DFT results

## C5FeO5 (C2/c), +2% biaxial strain parallel to (001)
HSE06+D3 results
calculated VBM–CBM gap: 4.9 eV

## Sc2Ti2CdSb (I4mm)
PBEsol results
ΔH_f: -0.4 eV/atom

## Fe4ZnGa3 (R-3m), uniaxially strained by -1.6% along [1-100]
PET-OMat-S (machine-learned potential) results
E_strain: -9.973 meV atom⁻¹
uniaxial stress σ (positive in tension): 2.363 GPa

## CaPt6B2 (P6/mmm), at 4.5 GPa
PBEsol+SOC results
near-Fermi-level density of states (DOS, window half-width ≈ 0.2 eV): 0.306 states/eV per atom

## TaMoCN (P3m1), -1% biaxial strain parallel to (0001)
PBEsol results
cell volume per atom: 10 A^3/atom

## CoCrCl6 (R-3)
HSE03 results
calculated VBM–CBM gap: 0.0 eV

## paraguanajuatite (Bi2Se3), uniaxially strained by +3% along [1-100]
r2SCAN+D3(BJ) results
E_strain: 5.201 meV atom⁻¹
uniaxial stress σ (positive in tension): 1.953 GPa

## C4H12Br4FeP (F-43m), under 0.5 GPa pressure
rVV10 results
reciprocal of the direction-averaged inverse hole effective mass: 0.983 m0
maximum local spin moment: 3.664 μB

## La4PtO8 (Cmmm), cell parameters taken from La4NiO8
r2SCAN+rVV10 results
reciprocal of the direction-averaged inverse hole effective mass: 4.624 m0

## C6H2B2Cl2O4 (P-1), under 4 GPa pressure
LDA results
electron band mass: 1.15 m0

## ZnGa2SnO6 (R3), uniaxially strained by +2% along [11-20]
HSE06 results
remark: doubtful
reciprocal of the direction-averaged inverse hole effective mass: 2.186 m0

## monoclinic tetrathiafulvalene (C6H4S4), under 1 GPa pressure
rVV10 results
calculated VBM–CBM gap: 1.1 eV

## In2AlAs3 (I4/mmm)
PET-MAD-S 1.6 (machine-learned potential) results
incompressibility: 70 GPa

## Ti2Cu2WRu3 (P4mm)
HSE06 results
lowest q = 0 optical phonon frequency ν_opt (minus sign if imaginary): 84.56 cm-1

## Zr2GeBiTe2 (P-4m2)
rev-vdW-DF2 results
ΔH_f: -0.7 eV/atom

## Nb4CuTe8 (F-43m)
mBEEF results
near-Fermi-level density of states (DOS, window half-width ≈ 0.4 eV): 0.810 states/eV per atom

## RbSc2TlSe4 (P-6m2), cell parameters taken from RbY2TlSe4
r2SCAN results
reciprocal of the direction-averaged inverse hole effective mass: 0.688 m0

## Ni3Sb (P63/mmc), at 15 GPa
MS1 results
near-Fermi-level density of states (DOS, window half-width ≈ 0.2 eV): 0.657 states/eV per atom

## GdAg2Zn (C2/c)
PET-OMat-S (machine-learned potential) results
lowest q = 0 optical phonon frequency ν_opt (minus sign if imaginary): 32.32 cm-1

## LiSb3O4Br2 (Amm2), +2% biaxial strain in the (100) plane
r2SCAN+D4+SOC results
remark: doubtful: the result may have an error that comes from the set-up or the analysis
electron band mass: 0.64 m0

## Rh3Pb2S2 (R-3m), +1.6% biaxial strain parallel to (0001)
PET-OMAD-S (machine-learned potential) results
E_strain: 5.379 meV atom⁻¹
average in-plane normal stress (+ tensile, − compressive): 2.798 GPa

## tetragonal PtS, +0.75% biaxial strain parallel to (001)
PBEsol results
electron band mass: 1.09 m0

## Nb3VO6 (P6322)
r2SCAN results
crystallographic density D_x: 6.102 g/cm^3
mean nearest-neighbour (NN) spacing: 2.084 Å
a-axis length: 5.048 Å
c-axis length: 10.49 Å
mean distance d_avg of the 6 nearest atoms from the V site: 2.069 Å

## Sn3Ge5Se8 (P1)
rev-vdW-DF2 results
ΔH_f: -0.3 eV/atom